DFT results

## LiMo4O6(PO4)4 [P-1]
r²SCAN+U results
minimum P–O interatomic distance: 1.50 Å
minimum Mo–O interatomic distance: 1.65 Å
minimum Li–O interatomic distance: 2.07 Å

## tetragonal Fe8Sr8O23
r²SCAN+U results
minimum Fe–O interatomic distance: 1.86 Å
minimum Sr–O interatomic distance: 2.61 Å

## monoclinic KNO [C2/m]
DFT-r2SCAN results
distance between nearest nitrogen atoms: 1.27 Å
minimum N–O interatomic distance: 1.35 Å
minimum K–O interatomic distance: 2.62 Å

## cubic FeMn2V [F-43m]
DFT-r2SCAN results
distance between nearest manganese atoms: 2.61 Å
minimum V–Fe interatomic distance: 2.61 Å
minimum V–Mn interatomic distance: 2.61 Å